Cs2SnBr3Cl3 in R3m, #160, (1+1) SL
functional: PET-MAD-S 1.6 (machine-learned potential)
formation energy: -1.7 eV per atom

BeFeCoSi in F-43m
functional: DFT-LDA
remark: doubtful
density of states within about 0.4 eV of the Fermi level: 0.559 states/eV per atom

WMoSeSTe2 in P3m1, 2 + 2 superlattice
functional: HSE06@PBE
calculated band gap: 0.7 eV

CuAl2S4, isolated sheet, bilayer, 0° twist, S atop Cu
functional: PBE+D3(BJ)
lattice constant a: 3.547 Å
mean distance to the nearest neighbour: 2.263 Å
height between the outermost atoms: 21.00 Å
spacing of the two layers' centres: 11.88 Å